Formula & Space group & Case & Method & Result \\
\hline
indium gallium antimonide In2GaSb3 & P3m1 & - & DFT-PBEsol & formation energy -0.07 eV per atom \\
MoSiC2 & R3m & (11-20)-oriented surface, 7.8 Å slab & MACE-MPA-0 (machine-learned potential) & surface energy per unit area 2.03 J/m^2 \\
PtNi2Al3 intermetallic & Cmmm & (010)-oriented surface, 6.2 Å slab & DFT-PBEsol & mean density of states in a window of roughly ±0.2 eV centred on E_F 0.428 states/eV per atom \\
NiPt intermetallic & P-6m2 & (11-20)-oriented surface, 6.7 Å slab & AM05 & mean density of states in a window of roughly ±0.2 eV centred on E_F 1.714 states/eV per atom; spin polarization near the Fermi level -53.52 %; maximum site-projected spin moment 0.820 μ_B \\